First-principles data

Crystal; Space group; System; Theory; Remark; Result
sinoite (disilicon dinitride oxide); -; F substitutional on O next to a Si monovacancy (F_O–V_Si), charge -1, spin 1, about C1 symmetry, nucleus: Si with 1 O at 1.63 Å and 3 N at 1.69 to 1.74 Å, 1.69 Å from the atom with the most spin; PBEsol on HSE06 geometries; -; net spin within the atom's Voronoi cell 0.010 electrons
amorphous InGaZnO4 (cooled at 3 K/ps); -; "O atom (bonded to 2 In and 1 Zn; 2.00 Å from the defect) at interstitial H (charge -1; as a hydroxyl; nearest metals Ga at 2.4 Å, In at 2.4 Å, Zn at 2.4 Å, In at 2.7 Å and Ga at 3.4 Å)"; LAK on r²SCAN geometries; "such values missed their lab check; a learned potential made the glass; metals trap two of the electrons, and in HSE06 such forms are almost never as stable as charge +1; includes a lasting rearrangement of the glass"; ¹⁷O quadrupole coupling constant (C_Q) 4.98 MHz
interstitial O near the a-Al2O3/a-InGa3Zn2O8 interface; -; site in a-InGa3Zn2O8 at 1.6 Å from interface no. 2, bound to 1 O in the +2 state and to 2 Ga plus 1 Zn in the -2 state; TASK; "one site in one model; the glass itself may hold the carrier; the same calculation in HSE06 missed its lab check"; thermodynamic transition level ε(+1/0) relative to the valence band maximum of amorphous InGa3Zn2O8 0.54 eV
germanium (space group Fd-3m) substitutionally doped with arsenic to 2.0×10²⁰ atoms/cm³ (0.463 atomic percent); -; periodically doped with neutral impurities, r2SCAN cell parameters from before doping, excluding SOC, CB edge read at the L point; r²SCAN; "not checked against measurements; the sampled k-points may miss some valleys"; E_F − E_CBM 0.200 eV
amorphous indium gallium zinc oxide with an atomic ratio of In:Ga:Zn = 1:3:6; -; "O atom (neighbours Ga at 1.83 Å (which has 4 O), Zn at 1.93 Å (3 O), In at 2.07 Å (5 O); 3.49 Å from the defect) at an O vacancy holding one H (charge 0; as H on metal; the missing O was bonded to 1 In, 1 Ga and 2 Zn; nearest metals Zn at 1.7 Å, Zn at 1.9 Å, Ga at 2.2 Å, In at 2.3 Å and Zn at 2.8 Å)"; HSE06 on r²SCAN geometries; "a learned potential made the glass; it may ionize in a larger cell; this form is never the stable one in HSE06"; "integrated s spin density within the atom's PAW sphere 0.003 electrons; p spin population ρ_p inside the atom's PAW sphere 0.029 electrons"
polar o-phase (Pca21) ZrO2 (110) film with 16 layers of metal ions and vacuum on both sides; -; polar along c, both faces bare; r²SCAN+rVV10; this method missed its lab check; "surface relaxation of the metal-layer spacing d_7,8 compared with the bulk crystal (first layer outermost, mean of both surfaces) -0.3 %; surface relaxation of the metal-layer spacing d_8,9 compared with the bulk crystal (first layer outermost, mean of both surfaces) 0.1 %"
polar orthorhombic (Pca21) Hf0.75Zr0.25O2 with uncompensated vacancies on 1.56% of the O sites; -; stress-free, one quasi-random Hf24Zr8O63 cell, uniform polarization reversal through the tetragonal structure; LDA; "the same calculation in r2SCAN+rVV10 missed its lab check; real films switch at far lower fields"; "E_c (intrinsic, max. path slope, forward) 16.5 MV/cm; intrinsic coercive field from the maximum slope of the switching path, backward 16.8 MV/cm"
the gas-phase dissociation AsO2H⁻ → AsO2 + H⁻; -; -; ωB97M-V//ωB97X-D3(BJ); not checked against measurements; ΔE of dissociation at 0 K 3.77 eV
non-polar orthorhombic (Pbcn) HfO2 with Gd on 6.25% of the cation sites, Sc on 6.25% of the cation sites and compensating vacancies on 3.12% of the O sites; -; stress-free, one quasi-random Hf28Gd2Sc2O62 cell; PBEsol; not checked against measurements; energy above the polar orthorhombic phase (Pca2_1) 96.6 meV per formula unit
baddeleyite-type hafnium dioxide; -; Ta interstitial defect (Ta_i), overall spin moment 1 μB when the defect charge is -2, 0 μB when it is -3; r²SCAN; "one charge is never the lowest (negative U); one charge would lose its carrier to a band; the host also self-traps holes; such energies were too low in their lab check"; classical (Franck-Condon) emission energy for radiative hole capture at charge -3 4.07 eV
gas-phase dissociation Rh(thd)(CO)2⁻ → Rh(CO)2⁻ + thd; -; thd: 2,2,6,6-tetramethyl-3,5-heptanedionato; ωB97M-V//ωB97X-D3(BJ); not checked against measurements; ΔE of dissociation at 0 K 3.00 eV
Ge-doped rutile TiO2 (1 Ge replacing Ti in 8 formula units); -; coherent (110) epitaxy on MoO2, film symmetry Cm, indexed on the ideal rutile cell with a ≤ b; LDA; "not checked against measurements; for one orientation of the dopants; undoped rutile TiO2 comes out much too soft; includes local shifts around the defects"; "mean Ti polar displacement along the a axis 0.025 Å; mean polar off-centring of titanium along the b axis 0.025 Å; polar displacement parallel to c averaged over titanium sites 0.004 Å"
β-Ga2O3; C2/m; C on O's site next to F on O's site, charge 0, spin 1/2, on the O site with 3 Ga at a mean 1.91 Å and the O site with 3 Ga at a mean 1.87 Å, about C1 symmetry, nucleus: F with 2 Ga at 1.89 to 2.14 Å, part of the defect, 2.99 Å from the atom with the most spin; PBEsol on HSE06 geometries; this charge is never the stable one; net spin within the atom's Voronoi cell 0.005 electrons
an isolated pair of neutral Ne and Cr atoms; -; lowest electronic state found, relative to the separate atoms; scalar-relativistic MP2; not checked against measurements; "pair interaction energy at an interatomic distance of 0.4 Å 1013.2 eV; pair interaction energy at an interatomic distance of 0.45 Å 712.4 eV; pair interaction energy at an interatomic distance of 0.5 Å 509.3 eV; pair interaction energy at an interatomic distance of 0.6 Å 277.2 eV; pair interaction energy at an interatomic distance of 0.7 Å 164.7 eV; pair interaction energy at an interatomic distance of 0.8 Å 105.8 eV"
gaseous Ru(CH2SiH2CH2SiH2CH2CH3)Cp(CO)2; -; -; ωB97X-D3(BJ); -; total dipole moment 3.85 D
reaction NiCp2* → Ni(Cp)* + (Cp)* on Ni/Si-terminated NiSi(111) precovered with 2.6 Si per nm²; -; in-plane cell area 1.54 nm²; harmonic transition-state theory on RPBE//rev-vdW-DF2; "the path may rise further; only an estimate, as no saddle converged; may be too fast, as any rise to the separated fragments isn't counted"; "log₁₀ of the forward rate constant k_f (s⁻¹) at 200 °C -2.6; log₁₀ of the forward rate constant k_f (s⁻¹) at 300 °C 0.2; log₁₀ of the forward rate constant k_f (s⁻¹) at 400 °C 2.2; base-10 logarithm of the reactive sticking coefficient at 300 °C -15.3"
gas-phase dissociative electron attachment e⁻ + Rh(chd) → Rh⁻ + chd; -; chd: 1,3-cyclohexadiene; r²SCAN-D4//ωB97X-D3(BJ); "not checked against measurements; an atom's spin-orbit lowering may be too small"; thermodynamic threshold energy at 0 K 1.18 eV
wurtzite zinc(II) oxide; -; Co interstitial defect (Co_i), in the most stable geometry along its diffusion pathway; DD-r²SCAN; "a rival form or path lies close; the supercell may bias an open shell's anisotropy; not checked against measurements"; "lowest principal value of the defect elastic dipole, q = +2, Fermi energy at the valence-band maximum (expansion positive) 8.6 eV; P_2 (principal elastic dipole components ordered P_1 ≤ P_2 ≤ P_3, positive = expansive), q = +2, E_F = E_VBM 14.4 eV; largest eigenvalue of the defect force-dipole tensor at charge +2, with the Fermi level at the valence band edge (positive when the defect expands the lattice) 14.4 eV"
*CH3NH2 → *CH3NH + *H on the Al/Co-terminated CoAl(110) facet; -; -; RPBE//rev-vdW-DF2; not checked against measurements; surface reaction energy ΔE, each adsorbate in its own cell -0.12 eV
gas-phase reaction MgF → Mg + F; -; -; a collision-limit estimate on ωB97M-V//PBE0-D3(BJ); not checked against measurements; "log10(k∞,max/s⁻¹) at 200 °C -31.2; log10(k∞,max/s⁻¹) at 300 °C -23.2; log10(k∞,max/s⁻¹) at 400 °C -17.6"
hydroxylated (0001) surface of α-Al2O3 with a bridging OH density of 15.3 nm⁻²; -; "reaction O-H* + O-SiH2Cl* → (O)2SiH2* + HCl (later ligand exchange; following O-H* + SiH2Cl2 → O-SiH2Cl* + HCl; the grafted Si is bonded to one O of the surface), A = 1.37 nm² per surface cell"; transition-state theory on rev-vdW-DF2//r²SCAN+rVV10; "r2SCAN+rVV10 missed its lab check on barriers; the products lie above the transition state"; "log10 of the rate coefficient for crossing the barrier, in s⁻¹, at 100 °C 5.9; log10 of the rate coefficient for crossing the barrier, in s⁻¹, at 200 °C 7.2; log10 of the rate coefficient for crossing the barrier, in s⁻¹, at 300 °C 8.1; log10 of the rate coefficient for crossing the barrier, in s⁻¹, at 400 °C 8.7"
H-terminated Si(001)-(2×1) under −3.0% in-plane strain; -; "reaction Si2H6(g) + H* → SiH3* + SiH4(g) (exchange with a surface group; the molecule's Si atom gives one of its own H atoms to the leaving group, and takes the surface's) at a surface Si atom, A = 2.22 nm² per surface cell"; transition-state theory on HSE06-D3(BJ)//r²SCAN+rVV10; not checked against measurements; "log10 of the rate coefficient in s⁻¹ for crossing the barrier out of the adsorbed state at 800 °C 4.3; log10 of the rate coefficient in s⁻¹ for crossing the barrier out of the adsorbed state at 1000 °C 5.7"
WSi2; I4/mmm; free-standing 1.95 nm thick (001) film, 15 atomic layers, both faces Si-terminated and cut 1.29 Å above the next W layer, 300 K, current along [110]; PBEsol on rescaled r²SCAN geometries; not checked against measurements; "Sharvin conductance per width G_Sh/W at a Fermi-level offset of -0.2 eV 9.16 G₀/nm; Sharvin conductance per width G_Sh/W at a Fermi-level offset of -0.1 eV 7.49 G₀/nm; Sharvin conductance per width G_Sh/W at a Fermi-level offset of +0.1 eV 7.84 G₀/nm; Sharvin conductance per width G_Sh/W at a Fermi-level offset of +0.2 eV 10.2 G₀/nm"
polar o-HfO2 with 6.25% of the cations replaced by La and 1.56% of the O sites left vacant as compensation; -; ε_biax = +1%, (111) film, one Hf30La2O63 SQS, monodomain, axes: 1 long, 3 along P (P = 0 in fluorite); r²SCAN+rVV10; not checked against measurements; "elastic stiffness coefficient c11 (Voigt notation) 333 GPa; elastic stiffness coefficient c22 (Voigt notation) 369 GPa; elastic stiffness coefficient c33 (Voigt notation) 371 GPa; elastic stiffness coefficient c23 (Voigt notation) 121 GPa; elastic stiffness coefficient c13 (Voigt notation) 97 GPa; elastic stiffness coefficient c12 (Voigt notation) 124 GPa"
amorphous indium gallium zinc oxide with an atomic ratio of In:Ga:Zn = 4:2:3; -; "11 O atoms (those within 4 Å of the defect) at an O vacancy holding one H (charge +1; as H on metal; the missing O was bonded to 1 In, 1 Ga and 1 Zn; nearest metals Ga at 1.8 Å, In at 2.1 Å, Zn at 2.4 Å, In at 3.2 Å and Zn at 3.3 Å)"; r²SCAN; "not checked against measurements; a learned potential made the glass; without the cell's charged background, about 0.2 eV higher per unit of positive charge"; average defect-induced change in the initial-state O 1s binding energy of the same atoms 0.22 eV
niobium metal; Im-3m; substitutional La dopant (La_Nb); r²SCAN + defect scattering theory; -; residual resistivity increase per at.% of defects, dilute limit 4.66 μΩ cm per at.%
bare Mo(110); -; HfCl4 adsorbed, 1.12 nm² cell; transition-state theory on r²SCAN+rVV10; -; "Arrhenius E_des for intact molecular desorption at 250 °C 3.12 eV; log10 of the desorption prefactor of the molecularly adsorbed species in s⁻¹ at 250 °C 17.1; log10 of the first-order rate constant for molecular desorption in s⁻¹ at 150 °C -20.1; log10 of the first-order rate constant for molecular desorption in s⁻¹ at 250 °C -13.0; log10 of the first-order rate constant for molecular desorption in s⁻¹ at 350 °C -8.2; log10 of the first-order rate constant for molecular desorption in s⁻¹ at 450 °C -4.7"
ruthenium monosilicide; Pm-3m; Ru monovacancy (V_Ru); r²SCAN; -; "relaxation volume V_rel calculated with a supercell of 216 lattice sites -6.1 Å3; shortest vacancy–Si distance 2.38 Å"
the fourth transition state in the aqueous cleavage of the In-As bond of In(OH)2(H2O)-AsH2 (a cluster model of InAs) by HF2⁻; -; "3 further explicit waters, etchant at 1 mol/L, a path on which the metal first binds the new group; at this point: In-As breaks"; ωB97M-V/SMD//B3LYP-D4; -; "In-As Wiberg bond order (bond to the leaving group) 0.08; q_IAO(central In) 1.64 e; net atomic charge of the leaving As from IAO population analysis 0.13 e"
halite-type GaN with ytterbium replacing 8.33% of the host cations; -; zero stress, one Ga44Yb4N48 special quasirandom structure (SQS); r²SCAN+rVV10; this method missed its lab check; relative energy with respect to the wurtzite phase 744.8 meV per formula unit
bare TiN(100) surface; -; reaction imidazole → C3H3N2* + H* (by C-H scission, on the surface's metal atoms), A = 1.16 nm² per cell; optB88-vdW//r²SCAN+rVV10; "not checked against measurements; its electronic state is in doubt"; reaction energy to the adsorbed products, relative to the separated reactants -0.80 eV
clean Si(001)-(2×1) with a subsurface Ge atom under the reaction site; -; reaction BH3(g) → BH2* + H* (dissociative adsorption) at the two atoms of one dimer (bare Si and bare Si), A = 2.36 nm² per surface cell; RPBE//r²SCAN+rVV10; r2SCAN+rVV10 missed its lab check on barriers; "forward reaction barrier from the adsorbed state 0.07 eV; transition state energy with respect to the isolated reactants -1.56 eV; ΔE‡_rev 0.05 eV"